Calculated properties

Within r2SCAN, tetragonal Pd9Sb2Te (P4/mmm) is found to have a heat of formation of -0.29 eV atom⁻¹.

NbPd6Pt2 (C2/m) was studied in r2SCAN, where its heat of formation equals -0.34 eV atom⁻¹.

BBr3 (P63/m) was studied in r2SCAN+rVV10, where its heat of formation equals -0.56 eV atom⁻¹.

monoclinic RhLaGe (P2_1/c) was studied in r2SCAN, where its heat of formation equals -0.98 eV atom⁻¹.

K2Mg2SbP (P4mm) was studied in r2SCAN+rVV10, where its heat of formation equals -0.75 eV atom⁻¹.

orthorhombic Bi5Ba (Cmmm) was studied in r2SCAN+rVV10, where its heat of formation equals -0.30 eV atom⁻¹.

Within r2SCAN, tetragonal Al3Pt4ScSr2 (P-4m2) is found to have a heat of formation of -1.06 eV atom⁻¹.

Within r2SCAN, monoclinic silicon (P2_1/m) is found to have a heat of formation of 0.09 eV atom⁻¹.

Within r2SCAN, tetragonal GaPt2Sc3 (P4/mmm) is found to have a heat of formation of -1.10 eV atom⁻¹.

AuGa (I4/mcm) was studied in r2SCAN, where its heat of formation equals -0.15 eV atom⁻¹.

YPdAuZn (R3m) was studied in r2SCAN, where its heat of formation equals -0.73 eV atom⁻¹.

Within r2SCAN+U+rVV10, BeCoI4 (I-4) is found to have a heat of formation of -0.46 eV atom⁻¹.

Within r2SCAN, triclinic AgRhP2O8 (P-1) is found to have a heat of formation of -1.58 eV atom⁻¹.

Within r2SCAN+rVV10, monoclinic C7H12N2O6 (P2_1) is found to have a heat of formation of -0.56 eV atom⁻¹.

monoclinic Pd2NiSb4 (C2/m) was studied in r2SCAN, where its heat of formation equals -0.31 eV atom⁻¹.

Sc2ZrAu3 (P2/m) was studied in r2SCAN, where its heat of formation equals -0.73 eV atom⁻¹.

rhombohedral Pd3S2 (R32) was studied in r2SCAN, where its heat of formation equals -0.28 eV atom⁻¹.

monoclinic Ir2Y3Si4 (C2/m) was studied in r2SCAN, where its heat of formation equals -1.01 eV atom⁻¹.

Within r2SCAN, monoclinic Y2ErNa3S6 (C2/m) is found to have a heat of formation of -2.15 eV atom⁻¹.

Within r2SCAN+rVV10, rhombohedral SbAsP2 (R3m) is found to have a heat of formation of 0.11 eV atom⁻¹.

trigonal SnGe2Se3 (P3m1) was studied in r2SCAN+rVV10, where its heat of formation equals -0.26 eV atom⁻¹.

Within r2SCAN+rVV10, orthorhombic AgCeRaSe3 (Cmcm) is found to have a heat of formation of -1.79 eV atom⁻¹.

Mn5Si3-type Zr5Si3 (P63/mcm) was studied in r2SCAN, where its heat of formation equals -0.87 eV atom⁻¹. Experiment gives Zr5Si3 (P63/mcm) a formation enthalpy of -147 kcal/mol, or -0.797 eV/atom (298 K).

Ca5Si2As2 (Cmce) was studied in r2SCAN+rVV10, where its heat of formation equals -0.97 eV atom⁻¹.